DFT results

[rev-vdW-DF2] reaction Rh(hfac)(CO)2* → Rh(hfac)(CO)* + CO* on Rh(211) precovered with 5.6 CH3 per nm², 1.78 nm² cell, hfac: hexafluoroacetylacetonate: Rh-C bond length in the transition state (breaking bond) = 2.94 Å, absolute value of the transition-state imaginary frequency, frozen slab = 42 cm⁻¹, q_Bader(ads) at the TS = -1.00 e, E_ZPE(TS) − E_ZPE(IS) = 0.00 eV